[r2SCAN-D4//ωB97X-D3(BJ)] F atom loss from gaseous BOF₂ to form BOF (remark: not checked against measurements): 0 K bond dissociation energy = 3.34 eV
[r2SCAN-D4//ωB97X-D3(BJ)] gas-phase dissociation Ga(OEt)2 → Ga(OEt) + OEt (remark: not checked against measurements; a structure keeps a stray imaginary mode): 0 K bond dissociation energy = 1.56 eV